Calculated properties

According to r²SCAN, a Zn atom (bonded to 4 O; 3.91 Å from the defect) at an O vacancy holding one H (charge +1; as H on metal; the missing O was bonded to 2 Ga and 1 Zn; nearest metals Ga at 1.8 Å, Zn at 2.0 Å, Ga at 2.8 Å, Ga at 3.5 Å and Ga at 3.6 Å) in amorphous oxide of Ga and Zn in the atomic ratio 1:1 (remark: not checked against measurements; a learned potential made the glass; without the cell's charged background, about 0.2 eV higher per unit of positive charge; with the core hole its sign may differ) has an initial-state Zn 1s binding-energy shift (relative to its element's mean in the defect-free film) of -0.32 eV and an initial-state Zn 1s binding-energy shift (relative to the same atom without the defect) of -0.09 eV. According to r²SCAN, a Zn atom (bonded to 3 O; to 4 O without the defect; 1.78 Å from the defect) at an O vacancy holding one H (charge -1; as H on metal; the missing O was bonded to 2 In and 2 Zn; nearest metals Zn at 1.8 Å, In at 1.9 Å, In at 1.9 Å, Zn at 2.5 Å and Zn at 3.1 Å) in a-InGaZnO (In:Ga:Zn = 5:1:6) (remark: not checked against measurements; a learned potential made the glass; the structure isn't a minimum in HSE06; metals trap two of the electrons, and in HSE06 such forms are almost never as stable as charge +1; without the cell's charged background, about 0.2 eV higher per unit of positive charge; with the core hole its sign may differ) has an initial-state Zn 1s binding-energy shift (relative to its element's mean in the defect-free film) of 0.90 eV and an initial-state Zn 1s binding-energy shift (relative to the same atom without the defect) of 0.90 eV. According to r²SCAN, a Zn atom (bonded to 4 O; 3.24 Å from the defect) at an O vacancy (charge +2; the missing O was bonded to 2 In and 2 Zn; nearest metals In at 2.4 Å, Zn at 2.5 Å, Zn at 2.7 Å, In at 2.8 Å and Zn at 2.9 Å) in amorphous oxide of In and Zn in the atomic ratio 1:2 (remark: not checked against measurements; a learned potential made the glass; includes a lasting rearrangement of the glass; without the cell's charged background, about 0.2 eV higher per unit of positive charge; with the core hole its sign may differ) has an initial-state Zn 1s binding-energy shift (relative to its element's mean in the defect-free film) of 0.00 eV and an initial-state Zn 1s binding-energy shift (relative to the same atom without the defect) of -0.17 eV. At the r²SCAN level, a Zn atom (bonded to 5 O; 3.17 Å from the defect) at interstitial H (charge -1; as H on metal; nearest metals In at 1.8 Å, Ga at 1.9 Å, Zn at 2.5 Å, Zn at 3.2 Å and In at 3.3 Å) in amorphous In-Ga-Zn oxide (In:Ga:Zn = 2:1:3) (remark: not checked against measurements; a learned potential made the glass; usually not the lowest form at this charge; includes a lasting rearrangement of the glass; without the cell's charged background, about 0.2 eV higher per unit of positive charge; with the core hole its sign may differ) shows an initial-state Zn 1s binding-energy shift (relative to its element's mean in the defect-free film) of 0.11 eV and an initial-state Zn 1s binding-energy shift (relative to the same atom without the defect) of -0.04 eV. At the r²SCAN level, a Zn atom (bonded to 3 O; to 4 O without the defect; 1.49 Å from the defect) at an O vacancy (charge 0; the missing O was bonded to 1 Ga and 2 Zn; nearest metals Ga at 1.5 Å, Zn at 1.5 Å, Zn at 1.8 Å, Ga at 3.1 Å and Zn at 3.2 Å) in amorphous oxide of Ga and Zn in the atomic ratio 1:5 (remark: not checked against measurements; a learned potential made the glass; with the core hole its sign may differ) shows an initial-state Zn 1s binding-energy shift (relative to its element's mean in the defect-free film) of 0.84 eV and an initial-state Zn 1s binding-energy shift (relative to the same atom without the defect) of 1.02 eV. At the r²SCAN level, a Zn atom (bonded to 4 O; 1.57 Å from the defect) at an O vacancy (charge 0; the missing O was bonded to 1 In and 2 Zn; nearest metals Zn at 1.6 Å, In at 1.6 Å, Zn at 1.9 Å, Ga at 3.4 Å and Ga at 3.6 Å) in a-InGaZnO (In:Ga:Zn = 1:2:1) (remark: not checked against measurements; a learned potential made the glass; with the core hole its sign may differ) shows an initial-state Zn 1s binding-energy shift (relative to its element's mean in the defect-free film) of 0.74 eV and an initial-state Zn 1s binding-energy shift (relative to the same atom without the defect) of 0.74 eV. According to r²SCAN, a Zn atom (bonded to 4 O and 1 H; to 4 O without the defect; 1.80 Å from the defect) at an O vacancy holding one H (charge +1; as H on metal; the missing O was bonded to 2 In and 1 Zn; nearest metals Zn at 1.8 Å, In at 2.1 Å, In at 2.6 Å, In at 3.7 Å and Zn at 3.8 Å) in amorphous oxide of In and Zn in the atomic ratio 2:1 (remark: not checked against measurements; a learned potential made the glass; includes a lasting rearrangement of the glass; without the cell's charged background, about 0.2 eV higher per unit of positive charge; with the core hole its sign may differ) has an initial-state Zn 1s binding-energy shift (relative to its element's mean in the defect-free film) of 0.54 eV and an initial-state Zn 1s binding-energy shift (relative to the same atom without the defect) of 0.48 eV. At the r²SCAN level, a Zn atom (bonded to 4 O; 3.89 Å from the defect) at interstitial H (charge +1; as a hydroxyl; nearest metals Ga at 2.5 Å, In at 2.7 Å, Ga at 2.9 Å, In at 3.1 Å and Zn at 3.1 Å) in amorphous InGaZnO$_4$ quenched at 3 K/ps (remark: not checked against measurements; a learned potential made the glass; without the cell's charged background, about 0.2 eV higher per unit of positive charge; with the core hole its sign may differ) shows an initial-state Zn 1s binding-energy shift (relative to its element's mean in the defect-free film) of -0.24 eV and an initial-state Zn 1s binding-energy shift (relative to the same atom without the defect) of -0.06 eV. According to r²SCAN, a Zn atom (bonded to 4 O; 3.02 Å from the defect) at interstitial H (charge -1; as H on metal; nearest metals Zn at 1.6 Å, In at 1.9 Å, In at 2.3 Å, Zn at 3.0 Å and Zn at 3.5 Å) in a-InGaZnO (In:Ga:Zn = 3:1:1) (remark: not checked against measurements; a learned potential made the glass; usually not the lowest form at this charge; without the cell's charged background, about 0.2 eV higher per unit of positive charge; with the core hole its sign may differ) has an initial-state Zn 1s binding-energy shift (relative to its element's mean in the defect-free film) of -0.23 eV and an initial-state Zn 1s binding-energy shift (relative to the same atom without the defect) of -0.11 eV. At the r²SCAN level, a Zn atom (bonded to 4 O; 3.60 Å from the defect) at interstitial H (charge +1; as a hydroxyl; nearest metals Zn at 2.4 Å, Zn at 2.6 Å, Ga at 2.6 Å, In at 2.8 Å and Ga at 2.8 Å) in amorphous In-Ga-Zn oxide (In:Ga:Zn = 1:1:2) (remark: not checked against measurements; a learned potential made the glass; without the cell's charged background, about 0.2 eV higher per unit of positive charge; with the core hole its sign may differ) shows an initial-state Zn 1s binding-energy shift (relative to its element's mean in the defect-free film) of 0.07 eV and an initial-state Zn 1s binding-energy shift (relative to the same atom without the defect) of 0.15 eV. At the r²SCAN level, a Zn atom (bonded to 3 O; to 4 O without the defect; 2.60 Å from the defect) at an O vacancy (charge +2; the missing O was bonded to 1 In and 3 Zn; nearest metals Zn at 2.2 Å, Zn at 2.2 Å, In at 2.6 Å, Zn at 2.6 Å and Zn at 3.5 Å) in amorphous In-Zn oxide (In:Zn = 1:3) (remark: not checked against measurements; a learned potential made the glass; without the cell's charged background, about 0.2 eV higher per unit of positive charge; with the core hole its sign may differ) shows an initial-state Zn 1s binding-energy shift (relative to its element's mean in the defect-free film) of 0.81 eV and an initial-state Zn 1s binding-energy shift (relative to the same atom without the defect) of 0.95 eV. According to r²SCAN, a Zn atom (bonded to 4 O; 3.13 Å from the defect) at interstitial H (charge -1; as a hydroxyl; nearest metals In at 2.6 Å, In at 2.6 Å, Zn at 2.8 Å, In at 2.9 Å and Zn at 3.1 Å) in amorphous In-Ga-Zn oxide (In:Ga:Zn = 2:1:2) (remark: not checked against measurements; a learned potential made the glass; it may ionize in a larger cell; metals trap two of the electrons, and in HSE06 such forms are almost never as stable as charge +1; without the cell's charged background, about 0.2 eV higher per unit of positive charge; with the core hole its sign may differ) has an initial-state Zn 1s binding-energy shift (relative to its element's mean in the defect-free film) of 0.04 eV and an initial-state Zn 1s binding-energy shift (relative to the same atom without the defect) of -0.25 eV. According to r²SCAN, a Zn atom (bonded to 4 O; 2.37 Å from the defect) at interstitial H (charge +1; as a hydroxyl; nearest metals Zn at 2.4 Å, Zn at 2.4 Å, Zn at 2.5 Å, Ga at 2.6 Å and Zn at 2.6 Å) in a-InGaZnO (In:Ga:Zn = 1:3:6) (remark: not checked against measurements; a learned potential made the glass; without the cell's charged background, about 0.2 eV higher per unit of positive charge; with the core hole its sign may differ) has an initial-state Zn 1s binding-energy shift (relative to its element's mean in the defect-free film) of 0.09 eV and an initial-state Zn 1s binding-energy shift (relative to the same atom without the defect) of -0.21 eV. According to r²SCAN, a Zn atom (bonded to 4 O; 3.00 Å from the defect) at interstitial H (charge -1; as H on metal; nearest metals Zn at 1.6 Å, Zn at 1.9 Å, Zn at 2.1 Å, Zn at 3.0 Å and Zn at 3.1 Å) in amorphous oxide of In and Zn in the atomic ratio 1:5 (remark: not checked against measurements; a learned potential made the glass; usually not the lowest form at this charge; without the cell's charged background, about 0.2 eV higher per unit of positive charge; with the core hole its sign may differ) has an initial-state Zn 1s binding-energy shift (relative to its element's mean in the defect-free film) of -0.49 eV and an initial-state Zn 1s binding-energy shift (relative to the same atom without the defect) of -0.28 eV. At the r²SCAN level, a Zn atom (bonded to 4 O; 3.72 Å from the defect) at interstitial H (charge -1; as H on metal; nearest metals In at 1.9 Å, In at 1.9 Å, In at 3.2 Å, In at 3.2 Å and In at 3.5 Å) in amorphous oxide of In and Zn in the atomic ratio 5:1 (remark: not checked against measurements; a learned potential made the glass; usually not the lowest form at this charge; includes a lasting rearrangement of the glass; without the cell's charged background, about 0.2 eV higher per unit of positive charge; with the core hole its sign may differ) shows an initial-state Zn 1s binding-energy shift (relative to its element's mean in the defect-free film) of 0.07 eV and an initial-state Zn 1s binding-energy shift (relative to the same atom without the defect) of -0.11 eV. At the r²SCAN level, a Zn atom (bonded to 5 O; 3.74 Å from the defect) at an O vacancy holding one H (charge -1; as H on metal; the missing O was bonded to 1 Ga and 3 Zn; nearest metals Zn at 1.7 Å, Ga at 1.9 Å, Zn at 1.9 Å, Zn at 2.0 Å and Zn at 3.5 Å) in amorphous Ga-Zn oxide (Ga:Zn = 1:2) (remark: not checked against measurements; a learned potential made the glass; it may ionize in a larger cell; metals trap two of the electrons, and in HSE06 such forms are almost never as stable as charge +1; without the cell's charged background, about 0.2 eV higher per unit of positive charge; with the core hole its sign may differ) shows an initial-state Zn 1s binding-energy shift (relative to its element's mean in the defect-free film) of 0.02 eV and an initial-state Zn 1s binding-energy shift (relative to the same atom without the defect) of -0.06 eV.